Relaxed structures from a DFT study of an O vacancy near the interface of orthorhombic HfO2(100) on amorphous SiO2

They can include metastable forms and reference structures, such as a clean host or a free molecule. Learned potentials proposed many of the starting structures, and made any amorphous part.

A periodic cell (Hf100O347Si74, charge +2), relaxed in HSE06:
521
Lattice="11.312 11.2991 0 -11.2096 11.2991 0 0 0 25.829" pbc="T T T"
O -1.589 7.971 0.018
O -2.617 17.178 0.007
O -1.566 19.266 0.03
O -0.026 21.517 0.014
O 2.919 6.002 0.111
O -0.068 10.2 0.081
O -4.47 12.35 0.126
O 6.759 12.401 0.144
O 2.909 17.303 0.147
O -6.34 7.633 0.191
O 4.989 7.624 0.243
O -4.024 8.827 0.224
O 0.397 6.787 0.279
O 7.277 8.86 0.329
O -1.914 13.197 0.304
O 9.327 13.209 0.252
O 0.383 18.054 0.336
O -8.798 10.931 0.399
O 2.484 10.915 0.377
O 4.911 15.449 0.422
O -6.299 15.451 0.393
Hf -2.171 4.131 0.934
Hf -8.812 13.141 0.944
Hf 2.462 13.133 0.937
Hf 1.122 4.984 0.957
Hf -2.134 15.401 0.96
Hf 1.139 16.248 0.96
Hf -7.712 9.3 1.092
Hf 3.586 9.279 1.065
Hf 0.001 8.547 1.225
Hf 0.049 19.877 1.186
Hf 4.634 5.852 1.301
Hf -4.446 10.66 1.251
Hf 6.812 10.712 1.254
Hf -5.322 14.08 1.331
Hf 4.662 17.179 1.279
Hf -3.067 7.376 1.382
Hf -0.775 11.896 1.444
Hf 10.472 11.915 1.414
Hf 5.934 14.103 1.353
Hf -3.002 18.675 1.441
O -2.497 10.704 1.748
O -0.381 3.719 1.833
O 8.757 10.725 1.756
O -6.985 12.917 1.782
O 4.277 12.906 1.783
O -4.712 6.191 1.865
O 1.887 8.437 1.867
O -0.343 14.999 1.853
O -4.648 17.494 1.901
O 1.907 19.728 1.9
O 0.936 1.097 2.434
O 2.014 3.387 2.431
O -5.961 10.059 2.38
O 5.321 10.056 2.386
O -3.553 14.621 2.41
O 7.726 14.631 2.409
O 2.068 14.688 2.424
O 1.002 12.39 2.453
O -2.408 5.597 2.559
O 3.158 5.566 2.613
O -7.107 7.875 2.634
O -1.398 7.908 2.559
O 4.166 7.869 2.647
O -2.349 16.882 2.596
O -1.304 19.205 2.568
O -0.264 10.186 2.691
O -4.743 12.308 2.707
O 6.514 12.324 2.721
O 3.261 16.866 2.653
O -0.215 21.497 2.657
O 0.702 6.169 2.918
O 7.495 8.63 3.023
O -3.797 8.666 2.952
O -8.244 10.688 3.019
O 3.023 10.689 3.04
O -5.936 15.339 2.994
O 5.345 15.299 3.034
O 0.775 17.41 2.953
O -1.494 1.637 3.091
O -1.438 12.923 3.114
Hf 0.253 2.842 3.595
Hf -4.23 5.098 3.631
Hf 2.421 7.31 3.6
Hf -6.616 11.816 3.589
Hf 4.641 11.816 3.598
Hf 0.313 14.137 3.612
Hf -4.18 16.4 3.647
Hf 2.466 18.594 3.608
Hf -2.028 9.662 3.707
Hf 9.244 9.667 3.711
Hf -5.629 8.559 3.949
Hf 3.413 4.064 3.995
Hf -1.004 6.285 4.01
Hf 5.639 8.563 3.963
Hf -10.002 10.838 3.967
Hf 1.266 10.84 3.983
Hf -3.291 13.105 4.01
Hf 7.973 13.114 4.009
Hf 3.473 15.358 4.01
Hf -0.938 17.577 4.022
O -0.956 4.233 4.513
O -5.453 6.506 4.475
O 5.806 6.507 4.49
O 1.252 8.755 4.496
O -3.192 11.063 4.527
O 8.074 11.066 4.53
O -7.717 13.276 4.454
O 3.538 13.267 4.469
O -0.901 15.521 4.531
O 1.3 20.054 4.502
O 0.512 1.289 5.005
O -1.733 8.079 5.045
O -6.212 10.32 5.002
O 5.05 10.325 5.013
O 0.561 12.588 5.028
O -3.939 14.855 5.043
O 7.326 14.862 5.045
O 2.743 5.811 5.09
O 2.791 17.104 5.111
O -1.677 19.38 5.055
O 1.669 3.544 5.205
O -2.829 5.812 5.194
O -7.335 8.054 5.234
O 3.928 8.06 5.245
O 1.724 14.837 5.22
O -2.774 17.108 5.211
O -0.534 21.645 5.242
O -0.589 10.342 5.256
O -5.057 12.599 5.299
O 6.21 12.603 5.311
O 0.173 6.519 5.714
O -4.334 8.799 5.665
O 6.917 8.803 5.692
O -8.804 11.055 5.707
O 2.451 11.054 5.73
O 9.185 13.333 5.745
O -6.554 15.558 5.704
O 4.707 15.555 5.719
O 0.226 17.816 5.731
O -2.087 13.324 5.755
Hf -2.197 4.078 6.272
Hf 4.549 6.327 6.259
Hf 0.069 8.602 6.252
Hf -4.44 10.855 6.258
Hf 6.82 10.859 6.266
Hf -8.92 13.098 6.251
Hf 2.341 13.094 6.27
Hf -2.145 15.37 6.28
Hf 4.603 17.624 6.259
Hf 0.122 19.904 6.251
Hf 1.35 5.119 6.638
Hf -3.182 7.403 6.578
Hf -7.63 9.643 6.589
Hf 3.632 9.645 6.604
Hf -0.893 11.931 6.601
Hf 10.369 11.936 6.591
Hf -5.385 14.173 6.643
Hf -3.128 18.706 6.583
Hf 5.88 14.171 6.651
Hf 1.405 16.415 6.651
O -4.869 6.214 7.11
O 1.906 8.529 7.129
O -4.822 17.522 7.114
O 1.961 19.826 7.128
O -0.371 3.972 7.162
O -2.628 10.799 7.167
O 8.636 10.804 7.164
O -7.106 13.048 7.176
O 4.153 13.051 7.193
O -0.321 15.267 7.176
O 0.822 1.145 7.575
O -1.405 7.94 7.626
O -5.877 10.209 7.624
O 5.381 10.219 7.639
O 0.872 12.446 7.606
O -1.353 19.241 7.633
O 3.132 5.652 7.671
O -3.614 14.736 7.701
O 7.651 14.735 7.701
O 3.19 16.946 7.681
O -2.521 5.672 7.814
O -7.003 7.949 7.837
O -0.268 10.183 7.809
O -2.474 16.972 7.826
O -0.215 21.481 7.795
O 1.973 3.388 7.911
O 4.255 7.955 7.85
O -4.721 12.461 7.941
O 2.021 14.687 7.935
O 6.538 12.465 7.955
O 0.76 6.252 8.334
O -3.768 8.538 8.32
O 7.495 8.545 8.334
O 0.812 17.548 8.344
O -1.528 1.75 8.415
O -8.199 10.787 8.354
O 3.056 10.785 8.377
O -1.48 13.052 8.419
O 5.281 15.245 8.428
O -5.982 15.256 8.411
Hf 0.172 2.881 8.921
Hf -4.345 5.2 8.888
Hf 2.485 7.411 8.855
Hf -2.076 9.704 8.855
Hf 9.185 9.715 8.853
Hf -6.5 11.942 8.92
Hf 4.76 11.945 8.938
Hf 0.219 14.176 8.932
Hf -4.306 16.508 8.883
Hf 2.545 18.703 8.851
Hf -10.046 10.796 9.122
Hf 1.207 10.801 9.146
Hf -1.096 6.399 9.161
Hf -1.048 17.709 9.16
Hf 3.399 4.037 9.322
Hf -5.585 8.674 9.264
Hf 5.673 8.683 9.274
Hf -3.323 13.223 9.317
Hf 7.943 13.224 9.328
Hf 3.462 15.323 9.337
O 1.263 20.043 9.643
O -5.591 6.579 9.68
O 5.674 6.592 9.691
O 1.21 8.748 9.655
O -0.989 4.338 9.817
O -0.94 15.641 9.822
O -3.02 11.23 9.949
O 8.232 11.227 9.946
O -7.691 13.264 9.969
O 3.542 13.251 9.991
O 0.629 1.228 10.086
O 0.64 12.532 10.139
O 2.717 5.83 10.239
O -1.708 8.139 10.213
O -6.117 10.437 10.213
O 5.149 10.445 10.228
O 2.766 17.118 10.244
O -1.654 19.449 10.219
O -0.606 10.344 10.341
O -0.546 21.653 10.327
O -2.887 5.954 10.375
O -3.95 15.011 10.388
O 7.318 15.007 10.395
O -2.84 17.265 10.385
O -7.397 8.171 10.514
O 3.859 8.186 10.53
O 1.599 3.543 10.613
O -5.061 12.756 10.584
O 6.202 12.764 10.607
O 1.636 14.84 10.644
O -4.292 8.929 10.942
O 0.003 6.554 10.996
O 6.963 8.929 10.961
O -6.591 15.609 11.032
O 0.043 17.851 11.001
O -2.152 2.211 11.134
O -8.994 10.826 11.102
O 2.239 10.837 11.116
O -2.109 13.521 11.132
O 4.671 15.589 11.055
Hf 4.435 6.399 11.419
Hf 0.107 8.64 11.412
Hf 4.493 17.683 11.417
Hf 0.173 19.943 11.395
Hf -2.257 4.266 11.474
Hf -9.046 12.862 11.481
Hf 2.196 12.867 11.506
Hf -2.21 15.57 11.452
Hf -4.56 10.932 11.627
Hf 6.708 10.941 11.643
Hf -1.28 11.725 11.647
Hf 10.003 11.728 11.645
Hf 1.227 5.273 11.843
Hf -3.071 7.533 11.811
Hf 1.281 16.579 11.833
Hf -3.013 18.856 11.816
Hf -5.345 14.343 12.046
O -4.905 6.336 12.143
Hf 5.933 14.346 12.093
O 6.355 6.353 12.166
O 1.786 8.239 12.311
Hf -7.932 9.457 12.267
Hf 3.314 9.484 12.29
O 1.852 19.5 12.281
O -0.444 4.001 12.503
O -0.417 15.314 12.519
O 0.294 1.504 12.59
O -2.842 11.081 12.569
O 8.448 11.05 12.558
O 0.275 12.8 12.695
O 2.992 5.843 12.816
O 3.054 17.09 12.821
O -1.402 8.15 12.86
O -0.343 10.302 12.92
O 3.497 12.329 12.946
O -1.338 19.47 12.862
O -0.22 21.601 12.892
O -2.508 5.789 12.967
O -6.124 10.376 13.026
O 5.142 10.366 13.037
O -7.756 12.362 12.952
O -2.459 17.1 12.979
O -6.662 7.719 13.14
O -5.141 12.578 13.089
O 6.121 12.563 13.109
O 4.589 7.745 13.155
O -3.787 15.092 13.188
O 7.495 15.092 13.207
O 1.897 3.316 13.274
O 1.92 14.582 13.303
Si 0.29 2.889 13.397
Si 0.315 14.22 13.421
O -3.998 8.25 13.517
O 7.276 8.258 13.546
Si -5.181 7.206 13.55
Si 6.068 7.243 13.558
O 4.574 14.7 13.596
O -6.655 14.774 13.563
Si -6.44 11.828 13.731
Si 4.814 11.815 13.742
O 0.793 5.874 13.766
O 0.85 17.134 13.782
Si -0.99 9.255 13.986
Si -0.872 20.578 13.967
Si -3.468 5.139 14.124
O -8.547 9.85 14.148
Si -3.491 16.455 14.054
O 2.685 9.898 14.169
Si 2.263 6.181 14.307
Si 2.336 17.41 14.305
Si 3.183 3.582 14.357
Si 3.21 14.8 14.401
O -4.798 5.995 14.601
O -4.772 17.315 14.612
O -0.268 2.681 14.849
O 0.364 20.012 14.829
O 0.273 8.769 14.852
O -0.267 14.135 14.931
O -2.138 9.561 15.092
O 9.197 9.622 15.071
O 2.916 4.958 15.155
O 2.492 7.495 15.208
Si 1.846 8.988 15.178
O 2.938 16.182 15.181
O 2.596 18.726 15.178
Si 1.95 20.214 15.152
O 4.771 11.945 15.371
O -6.438 11.979 15.367
O -2.602 16.25 15.443
O -2.591 4.967 15.47
O 2.869 13.655 15.511
O -8.271 13.751 15.497
O -10.788 11.6 15.953
Si -0.636 13.021 15.98
O 0.331 11.793 16.082
O -2.177 12.528 16.068
Si -0.218 1.761 16.168
Si -7.036 13.156 16.324
Si 4.124 13.077 16.35
Si -1.718 17.112 16.439
O -1.806 7.329 16.472
O -5.948 14.395 16.494
O 5.086 14.38 16.539
O -1.805 18.667 16.456
Si -2.129 8.91 16.585
O 9.553 12.823 16.582
Si -2.005 20.316 16.565
Si -1.897 5.734 16.724
O -9.428 9.513 16.681
O 1.736 9.688 16.68
O -0.269 16.401 16.731
O -0.494 5 17.067
Si 0.663 21.769 17.123
Si 0.468 10.546 17.177
O 0.567 2.624 17.281
O -0.912 9.7 17.346
O 7.524 14.278 17.323
O -3.551 9.14 17.392
O 7.801 9.189 17.372
O -0.752 20.961 17.352
Si -2.545 13.07 17.54
O -0.983 13.958 17.54
O -3.583 14.227 17.546
Si 6.068 14.79 17.748
O -7.456 12.755 17.845
Si -5.072 14.835 17.756
O 3.697 12.612 17.854
Si 8.746 13.396 17.852
Si -0.685 15.553 18.038
O -4.763 16.411 18.035
Si -0.208 3.779 18.107
O -2.684 5.507 18.1
O 6.098 16.366 18.131
O -2.147 16.464 18.12
O -10.365 11.288 18.491
O 0.591 11.445 18.53
O -1.547 3.046 18.686
O -2.623 12.008 18.672
O 8.183 12.143 18.687
Si -4.309 8.845 18.824
Si 7.293 8.787 18.871
Si -3.988 5.748 18.979
O 5.602 13.939 19.042
Si -3.591 16.965 19.009
O -5.928 8.941 19.076
O -5.639 14.128 19.066
O -3.408 18.535 19.052
O -4.019 7.328 19.224
O 5.708 8.761 19.22
O 0.684 4.255 19.339
Si 4.315 13.011 19.318
Si -6.934 13.181 19.332
O 0.173 15.56 19.345
O 1.28 6.831 19.603
O 1.056 18.033 19.633
O 1.193 9.451 19.845
O 8.01 9.793 19.901
O -3.692 9.922 19.875
Si 0.374 10.801 20.005
Si -2.628 11.1 20.042
Si 8.555 11.316 20.016
O 0.552 20.589 19.97
Si 0.436 22.19 19.973
O 4.766 11.673 20.076
O -6.432 11.868 20.092
O -8.291 8.424 20.248
O 10.133 11.31 20.227
Si 1.178 5.388 20.338
O -1.181 10.48 20.26
O -3.881 5.037 20.415
O 3.35 8.244 20.439
O 3.359 13.783 20.388
O -7.875 13.983 20.377
O -3.603 16.275 20.439
Si 0.967 16.595 20.365
Si 1.745 8.106 20.487
Si -6.707 8.633 20.49
Si 1.459 19.383 20.467
Si 4.91 8.543 20.639
O 2.439 16.108 20.683
O 2.665 5.1 20.878
O -10.009 11.612 21.105
O 4.974 15.722 21.086
O 0.86 11.766 21.178
O -2.958 12.136 21.208
O -6.079 15.691 21.196
O -6.106 7.361 21.286
O 7.916 12.078 21.257
Si 3.522 15.11 21.336
Si 3.606 3.93 21.418
O 5.583 7.288 21.396
O 0.223 5.514 21.639
O -6.453 9.81 21.564
Si -6.487 11.401 21.648
Si 6.482 15.88 21.636
O 5.116 9.768 21.672
Si 4.699 11.318 21.664
Si -4.567 15.813 21.703
O 0.124 16.695 21.728
O 1.031 7.972 21.941
O 0.995 19.136 21.995
O -3.994 14.382 22.122
O 3.225 11.519 22.23
O 7.048 14.473 22.157
O -7.809 11.866 22.392
O -5.243 12.039 22.45
Si -3.837 12.805 22.37
Si 7.166 12.895 22.396
Si 1.701 11.891 22.548
Si -9.404 11.956 22.55
O 5.695 12.242 22.534
O -4.884 5.695 22.813
Si 0.491 6.66 22.764
Si 0.428 17.865 22.834
Si -5.859 6.992 22.85
O 3.349 14.978 22.944
O -4.568 16.881 22.916
O 3.401 3.689 23.007
Si 5.662 6.888 22.967
O 1.436 2.131 23.107
O 1.466 13.378 23.125
O 4.217 6.646 23.624
O -0.846 6.79 23.649
O 4.06 18.016 23.596
O 1.712 6.304 23.737
O -5.13 8.194 23.686
O 1.211 10.835 23.675
O -9.913 10.876 23.651
O 8.063 12.733 23.735
O -0.918 18.042 23.684
O 6.348 8.095 23.812
O -3.032 12.666 23.761
O 1.621 17.521 23.836
Si 2.531 2.858 24.11
Si 2.557 14.136 24.099
Si 2.921 6.954 24.606
Si 2.831 18.262 24.648
O 3.387 13.048 24.924
O -7.878 13.055 24.95
O 2.772 8.479 25.103
Si -1.077 6.445 25.236
Si -5.406 8.662 25.196
Si -10.086 11.061 25.231
Si 7.944 13.242 25.237
O 2.662 19.781 25.159
Si 5.937 8.645 25.261
Si 1.161 11.04 25.258
Si -3.269 13.193 25.251
Si -1.081 17.719 25.282
O 1.878 3.584 25.463
O -0.596 4.808 25.505
O 1.913 14.861 25.456
O -0.581 16.075 25.511
O -6.066 10.085 25.599
O 5.251 10.075 25.583
O -3.768 14.691 25.586
O 7.469 14.739 25.61
O 0.599 1.227 25.734
O -2.636 5.895 25.776
O 0.653 12.509 25.758
